Computed values

Compound & Space group & System & Method & CBM effective mass [m0] \\
\hline
TiZrO4 & R-3m & at 5 GPa & DFT-LDA & 1.55 \\